Calculated properties

| Formula | Space group | Theory | Result |
|---|---|---|---|
| Os₄Ho₃Si₁₃ | #223 | r²SCAN | modulus of elasticity in shear 94.5 GPa; elastic modulus (E) 235 GPa; lateral contraction ratio ν 0.24; density 8.01 g/cm3; bulk modulus B 153 GPa; elastic anisotropy index Aᵁ 0.00 |
| Rh₅Ni₁₂Fe | #65 | r²SCAN | plasma energy ħω_p 4.79 eV; rms band velocity at the Fermi level 3.41 ×10⁵ m/s; ρ·λ 9.59 ×10⁻¹⁶ Ω m²; plasma frequency along the direction where it is lowest 4.51 eV; largest principal plasma frequency 5.03 eV; resistivity–mean free path product along the best axis 8.74 ×10⁻¹⁶ Ω m² |
| Ga₃Pr₅ | #140 | r²SCAN | μ_net without 4f moments 0.50 μB per formula unit; magnetization excluding 4f moments 0.025 T; percent spin polarization at the Fermi level excluding 4f moments 16 |
| TaRu₃Ba₄O₁₂ | #166 | HSE06 | theoretical band gap 1.6 eV |